DFT results

DFT-r2SCAN gives intermetallic La15Rh5Cd2 (space group R3m, no. 160) a mean atomic volume of 30 Å3/atom.
r2SCAN+rVV10 gives the 121Sb Mössbauer spectrum of C12H14Cl8N2Sb2 (space group P-1, no. 2) a Sb Mössbauer isomer shift with respect to InSb of -7.82 mm/s, a quadrupolar coupling constant at the Sb nucleus of 6.24 mm/s, a principal EFG component Vzz at the Sb site of -14.2 ×10²¹ V/m² and a quadrupole asymmetry parameter for antimony of 0.16.
DFT-r2SCAN predicts that intermetallic La2CoNi (space group Amm2, no. 38) has a mean atomic volume of 24 Å3/atom.
r2SCAN+U+rVV10 gives Cs3VCl7 (cesium vanadium chloride) (space group P4/mbm, no. 127) an electron effective mass for density of states calculations of 2.5 m0, an effective conduction band density of states (300 K) of 9.8e+19 cm^-3, a spacing of the two lowest conduction bands in the spin channel of the CBM of 0.04 eV, an energy separation to the opposite-spin conduction band minimum of 0.85 eV, a mh* of 4.7 m0 and a density-of-states mass md* for holes of 12 m0.